Simulation summary

r2SCAN gives La3Ag8Zn3 (C2/m) a maximum ρλ over the transport axes of 22.1 ×10⁻¹⁶ Ω m².
r2SCAN predicts that the Pd-Cu-Al compound PdCuAl2 (Fm-3m, cubic) has a Re(ε) at 633 nm of 2.0 and an imaginary dielectric function ε2(633 nm) of 22.
r2SCAN gives Sc2Co21B6 (scandium cobalt boride) (Fm-3m, cubic) a g(EF) of 0.85 per eV per atom.
r2SCAN gives SrAu5Zn2 (Immm) an abs(CQ) for Zn of 15.5 MHz and a Zn NQR frequency ν_NQR (highest line) of 4.57 MHz.
r2SCAN gives NiPt6Al (Fmmm) an elastic constant C44 of 80.3 GPa, an elastic constant C55 of 64.4 GPa and an elastic constant C66 of 109 GPa.
r²SCAN+rVV10 gives La5IrS4 (lanthanum iridium sulfide) (I4/mmm, tetragonal) a shear modulus of 40.5 GPa, an elastic modulus of 105 GPa, a Poisson ratio of 0.29, a mass per unit volume of 6.60 g/cm³, a bulk modulus of 83.0 GPa and a universal anisotropy factor AU of 1.2.
r2SCAN predicts that the Co-Ir compound Co2Ir (P6/mmm, hexagonal) has a heat of formation of 0.04 eV/atom.
r2SCAN predicts that Nb14VW (P4/mmm) has an elastic constant C11 of 267 GPa, an elastic constant C12 of 134 GPa, an elastic constant C13 of 133 GPa, an elastic constant C33 of 262 GPa, an elastic constant C44 of 26.7 GPa and an elastic constant C66 of 22.1 GPa.